When vacancy-assisted Zr migration in orthorhombic Ni$_2$Si (Pnma) (Ni sublattice, paired with V_Ni, lattice parameters b < a < c) is calculated with r2SCAN, the Bader charge on Zr at the saddle point is 1.51 e, the Zr magnetic moment at the saddle point is 0 μB, the relaxation volume at the saddle point is 14.1 Å3, the closest Zr-Si contact in the saddle-point configuration is 2.55 Å and the closest Zr-Ni contact in the saddle-point configuration is 2.57 Å.
When a Zr atom (in C9H17N2Zr; bonded to 2 N and 5 C, and to O of the surface) of the adsorbed product of the step O-H* + ZrCp(NMe2)3 → O-Zr(C5H5)(NMe2)2* + HNMe2 on hydroxylated α-Al2O3(0001), with 5.1 terminal OH and 5.1 bridging OH per nm² (coverage 0.73 per nm²) is calculated with r²SCAN on r²SCAN+rVV10 geometries (remark: the product may have lower forms), the ground-state q$_{Bader}$(Zr) is 2.29 e, the Q$_{Bader}$ of Zr (final state, incl. core-hole charge) is 2.17 e and the number of electrons gained by the adsorbate on core-hole formation from Bader analysis, which overestimates the charge transfer is 0.14.
We ran r²SCAN on r²SCAN+rVV10 geometries on a Zr atom (in C6H18N3Zr; bonded to 3 N, and to 3 O of the surface) of the adsorbed product of the step O-H* + Zr(NMe2)4 → O-Zr(NMe2)3* + HNMe2 on OH-terminated anatase TiO$_2$(001) (4.7 terminal OH nm⁻²) (at a coverage of 0.78/nm²) (remark: the real surface's full reconstruction is left out; the product may have lower forms) and found that its ground-state q$_{Bader}$(Zr) is 2.49 e, its Q$_{Bader}$ of Zr (final state, incl. core-hole charge) is 2.45 e and its number of electrons gained by the adsorbate on core-hole formation from Bader analysis, which overestimates the charge transfer is 0.50.
We ran r2SCAN on C on O's site next to Ga on Hf's site in HfZrO4 (Pc) (polar orthorhombic phase, Hf and Zr in alternate (001) planes, charge -3, on the O site with 2 Hf at 2.12 to 2.24 Å and 2 Zr at 2.15 to 2.26 Å) and found that its q$_{Bader}$(Zr) for one atom 3.8 Å from the defect center is 2.67 e and its q$_{Bader}$(Zr) for one atom 4.0 Å from the defect center is 2.65 e.
We ran r²SCAN on r²SCAN+rVV10 geometries on a surface Zr atom (bonded to 6 O, and to N of the adsorbate; 1.4 Å below the adsorbate-free surface's top heavy atom; one of 2 alike) beside intact adsorbed Zr(NEtMe)4 on hydroxylated monoclinic ZrO2(-111), with 4.5 bridging OH per nm² (coverage 0.75 per nm²) (remark: a bond of the surface opens) and found that its ground-state q$_{Bader}$(Zr) is 2.65 e, its Q$_{Bader}$ of Zr (final state, incl. core-hole charge) is 2.67 e and its initial-state ΔBE(Zr 3d5/2) range across like atoms (max − min) is 0.33 eV.
We ran r2SCAN on a Zr atom (bonded to 7 O at 2.05 to 2.67 Å; 1.9 Å from the defect's centre; 3.5 Å into the amorphous ZrO2 from the electrode's outer plane) at an O vacancy (3.9 Å into the amorphous ZrO2 from the electrode's outer plane) in a stack of amorphous ZrO2 between TiN(001) electrodes with 5.2 more O per nm² (remark: one small model of the interface; includes a wider rearrangement of the stack; atoms move off their sites; the defect has rebonded away from its first site) and found that its q$_{Bader}$(Zr) in the ground state is 2.67 e.
We ran r2SCAN on Zr on Al's site next to Zr on Al's site in wurtzite AlN (P63mc) (charge -2, atom: Zr with 5 N at 2.10 to 2.64 Å, part of the defect) and found that its Zr Bader charge q (ground state) is 1.41 e.
We ran r2SCAN on vacancy-assisted Zr migration in cubic HfC (Fm$\bar{3}$m) (substitutional on the Hf site, paired with V_Hf) and found that its Bader charge on Zr in the most stable configuration is 1.87 e, its magnetic moment of the zirconium atom in the minimum-energy configuration is 0 μB, its relaxation volume in the lowest-energy state is 3.0 Å3 and its shortest Zr–C interatomic distance in the most stable configuration is 2.20 Å.